First-principles data

With r2SCAN, we obtain for Hf5RhGe3 [P63/mcm] a net spin moment of 0.00 Bohr magnetons per atom.
With r2SCAN, we obtain for the copper iron oxide Cu3FeO4 [Ibam] a net spin moment of 0.00 Bohr magnetons per atom.
With r2SCAN, we obtain for Ca2Cu4Si3P [P4mm] a net spin moment of 0.00 Bohr magnetons per atom.
Calculations on Li2CrN2 [P-3m1] with r2SCAN yield a net spin moment of 0.40 Bohr magnetons per atom.
Calculations on Nb2Te2ICl5 [P2] with r²SCAN+D4 yield a net spin moment of 0.00 Bohr magnetons per atom.
Calculations on strontium nitride chloride (Sr2NCl) [R-3m] with r2SCAN yield a net spin moment of 0.00 Bohr magnetons per atom.
With r2SCAN, we obtain for the francium bismuth neptunium oxide Fr2BiNpO6 [Fm-3m] a net spin moment of 0.00 Bohr magnetons per atom.
Calculations on Ca3Ir4Sb4 [I-43m] with r2SCAN yield a net spin moment of 0.18 Bohr magnetons per atom.
Calculations on NaMgPO4·H2O [Pmn21] with r2SCAN yield a net spin moment of 0.00 Bohr magnetons per atom.
With r2SCAN, we obtain for RbBiClF6 [P-1] a net spin moment of 0.00 Bohr magnetons per atom.
With HSE06, we obtain for InTa3O9 [C2] a net spin moment of 0.00 Bohr magnetons per atom.
With r2SCAN, we obtain for the copper iron chromium sulfide Cu5Fe3Cr2S10 [P1] a net spin moment of 0.00 Bohr magnetons per atom.
Calculations on Fe4Pt [R-3m] with r2SCAN yield a net spin moment of 2.43 Bohr magnetons per atom.
With PBE0, we obtain for strontium hexafluorozirconate (SrZrF6) [Cmme] a net spin moment of 0.00 Bohr magnetons per atom.
Calculations on CdCu2S4Si [Pmn21] with r²SCAN+rVV10 yield a net spin moment of 0.00 Bohr magnetons per atom.
Calculations on rutile-type nickel fluoride with r²SCAN+U yield a net spin moment of 0.00 Bohr magnetons per atom.